Computed values

NPtV2 (R-3m)
functional: r2SCAN
color coordinate L*: 84
CIE a*: -5
yellowness (b*): 8
chroma C*: 10

Bi8INi8S (P4)
functional: r2SCAN
color coordinate L*: 73
CIE a*: 2
yellowness (b*): 0.00
chroma C*: 2

Ni6RhV2 (C2/m)
functional: r2SCAN
color coordinate L*: 87
CIE a*: -1
yellowness (b*): 0.00
chroma C*: 1

Rh3Zn2Ge (P-3m1)
functional: r2SCAN
color coordinate L*: 76
CIE a*: -2
yellowness (b*): 1
chroma C*: 2

Cu2SbY2 (P4/mbm)
functional: r2SCAN
color coordinate L*: 77
CIE a*: -2
yellowness (b*): 4
chroma C*: 5

COTi3 (C2/c)
functional: r2SCAN
color coordinate L*: 79
CIE a*: 0.00
yellowness (b*): 4
chroma C*: 4

Ag2Al7Ba3 (R-3m)
functional: r2SCAN
color coordinate L*: 82
CIE a*: -3
yellowness (b*): 4
chroma C*: 5

Ga4La2Pd5 (Fmmm)
functional: r2SCAN
color coordinate L*: 77
CIE a*: 2
yellowness (b*): 10
chroma C*: 10

MgP2Sc2 (P4/mbm)
functional: r2SCAN
color coordinate L*: 74
CIE a*: 2
yellowness (b*): 4
chroma C*: 5

GaMg2Y3 (P-3m1)
functional: r2SCAN
color coordinate L*: 78
CIE a*: 0.00
yellowness (b*): -2
chroma C*: 2

Fe2GaRh4Zn (P4/mmm)
functional: r2SCAN
color coordinate L*: 81
CIE a*: 0.00
yellowness (b*): -2
chroma C*: 2

AlGa5 (P2_1/m)
functional: r2SCAN
color coordinate L*: 93
CIE a*: -2
yellowness (b*): -2
chroma C*: 2

Au2Pt7Sr3 (R-3m)
functional: r2SCAN
color coordinate L*: 81
CIE a*: 1
yellowness (b*): 6
chroma C*: 6

Cr2CoRh (I4/mmm)
functional: r2SCAN
color coordinate L*: 81
CIE a*: 1
yellowness (b*): -2
chroma C*: 2

MnPd5P (P4/mmm)
functional: r2SCAN
color coordinate L*: 81
CIE a*: -2
yellowness (b*): 4
chroma C*: 4

In3Ni2Sr2 (C2/m)
functional: r2SCAN
color coordinate L*: 77
CIE a*: 0.00
yellowness (b*): 3
chroma C*: 3

InMg2Sn3 (P4/mmm)
functional: r2SCAN
color coordinate L*: 94
CIE a*: -1
yellowness (b*): 2
chroma C*: 2

Sc12Cu6In (Im-3)
functional: r2SCAN
color coordinate L*: 81
CIE a*: -3
yellowness (b*): 8
chroma C*: 9

Mg4PtSn3 (P4/mmm)
functional: r2SCAN
color coordinate L*: 91
CIE a*: 0.00
yellowness (b*): 6
chroma C*: 6

RhIr6Pt (P4/mmm)
functional: r2SCAN
color coordinate L*: 90
CIE a*: 2
yellowness (b*): -1
chroma C*: 2

ordered Hf0.75Ti0.25Si (Pm)
functional: r2SCAN
color coordinate L*: 75
CIE a*: 2
yellowness (b*): 4
chroma C*: 4

Mo3Nb2Ta (P4/mmm)
functional: r2SCAN
color coordinate L*: 78
CIE a*: 3
yellowness (b*): -1
chroma C*: 4

PdPtAgAu (R3m)
functional: r2SCAN
color coordinate L*: 85
CIE a*: 0.00
yellowness (b*): 6
chroma C*: 6

Pd7Sc3 (C2/m)
functional: r2SCAN
color coordinate L*: 77
CIE a*: -1
yellowness (b*): -1
chroma C*: 1